Computed values

Calculations on CoPt₃Ni₄ in P4/mmm with r²SCAN yield a calculated Eg of 0.0 eV.
Calculations on CsClF in I4/mmm with LDA (VWN) yield a calculated direct band gap of 3.063 eV.
With PET-OMat-S+D3(BJ) (machine-learned potential), we obtain for In₂Al₂GaP₄As in Imm2 a ΔHf of -0.4 eV atom⁻¹.
Calculations on Mn₂B₂Si in Cmmm (biaxial ε∥ = -2.4%, (001) plane) with LDA yield a V/N of 8 A^3/atom.
Calculations on AlGaV₂O₈ in Cm with r2SCAN-L (remark: doubtful) yield a harmonic average of the effective mass of holes over crystal directions of 2.836 m_e.
Calculations on WMoS₄ in P6̄m2 (biaxial ε∥ = +4.5%, (0001) plane) with vdW-DF3-opt2 yield a V/N of 19 A^3/atom.
With DD-r2SCANH, we obtain for Tl2MgSiS4 in I-42m (on the lattice of K2MgSiS4) a calculated Eg of 1.9 eV.
With r²SCAN, we obtain for MgCd5Se4Te2 in P31m (on the lattice of MgZn5Se4Te2) a calculated direct band gap of 1.572 eV.
With PET-OMat-S (machine-learned potential), we obtain for ZrNiP in P6̄m2 a bulk elastic modulus of 177 GPa.
With LDA, we obtain for tricobalt nitride in P6₃22 (uniaxially strained by +0.75% along [0001]) a calculated Eg of 0.0 eV.
With vdW-DF3-opt2, we obtain for GaAl3N3P in Amm2 (at 1.5 GPa) a V/N of 13 A^3/atom.
With r²SCAN, we obtain for CaAcGaO₄ in I4mm a ΔHf of -3.0 eV atom⁻¹.
Calculations on Ta₂V₃W in R3̄m with OFR2 yield a V/N of 15 A^3/atom.
With r²SCAN, we obtain for SnWO5 in Amm2 (remark: doubtful) a lowest zone-center optical phonon frequency (negative if imaginary) of -237.7 1/cm.
With PET-OMat-S (machine-learned potential), we obtain for alpha-copper indium diselenide (biaxial ε∥ = +1.6%, (110) plane) an energy difference ΔE with respect to the unstrained lattice of 3.917 meV per atom and a ⟨σ∥⟩ (tension positive) of 1.508 GPa.
With r²SCAN, we obtain for PbHg₄Te₅ in Imm2 a me* of 0.48 m_e.
Calculations on Ca₂MgVO₄ in Cmmm with HSE06 (remark: not the ground state) yield a V/N of 12 A^3/atom.
With PBEsol, we obtain for CuAuSn in P4/nmm an average DOS within approximately ±0.2 eV of the Fermi level of 0.370 states/eV per atom, a Drude plasma energy ħω_p averaged over directions of 7.436 eV, a basal-plane Drude plasma energy ħω_p of 7.405 eV, a ħω_p,c of 7.497 eV, a ⟨ρλ⟩ (orientational average) of 9.980 10⁻¹⁶ Ω m² and a ρλ perpendicular to the c-axis of 9.926 10⁻¹⁶ Ω m².
With HSE06, we obtain for VSi3C4 in Cm a net magnetic moment μ of 0.1 μ_B/atom.
Calculations on KLaPbF₆ in P3 with TASK yield a calculated direct band gap of 6.913 eV.
With HSE06+D3(BJ), we obtain for Sr₇CaP₄ in R3m an isotropic aggregate VP of 3.459 km s⁻¹, a transverse elastic wave velocity in the polycrystal of 1.900 km s⁻¹ and a Debye temperature from elastic constants of 186.1 K.
With DD-RSH-CAM, we obtain for AlB₂N₃ in Imm2 a calculated Eg of 5.3 eV.
Calculations on SrOF in C2/m with r²SCAN yield a total (electronic + ionic) dielectric constant of 7.
Calculations on InAlN2 in R3m (+0.8% biaxial strain in the (10-10) plane) with PET-OMat-S (machine-learned potential) yield an energy difference ΔE with respect to the unstrained lattice of 1.595 meV per atom and a ⟨σ∥⟩ (tension positive) of 2.401 GPa.
Calculations on ZnAl₂Se₂S₂ in P2 with r2SCAN+D3(BJ) yield a me* of 0.28 m_e.
With HSE06+D3(BJ), we obtain for GeBiTe₂Se in C2 (biaxial ε∥ = +1%, (001) plane) a calculated direct band gap of 0.413 eV, an energy difference ΔE with respect to the unstrained lattice of 1.471 meV per atom and a ⟨σ∥⟩ (tension positive) of 0.782 GPa.
With PET-OMat-S (machine-learned potential), we obtain for In₂GaBi₃ in I4̄m2 (remark: without LO-TO splitting) a highest phonon wavenumber at q = 0 (without LO–TO splitting) of 161 1/cm.
Calculations on BaCuAl3 in I4mm with r²SCAN yield a ρ0λ along c of 21.15 10⁻¹⁶ Ω m².
Calculations on NaGaGeSeS₃ in P1 with PET-OMat-S+D3(BJ) (machine-learned potential) yield a V/N of 24 A^3/atom.
Calculations on Ga₄SiO₈ in C2/m with PBEsol (remark: without LO-TO splitting) yield a highest phonon wavenumber at q = 0 (without LO–TO splitting) of 841 1/cm.
Calculations on RbK3Zn2Se4 in Cm with BLYP (remark: doubtful: it includes the strain energy of another functional's geometry) yield a ΔHf of -1.1 eV atom⁻¹.
With r2SCAN+D4, we obtain for GaAl4N5 in I4/m a ΔHf of -1.3 eV atom⁻¹.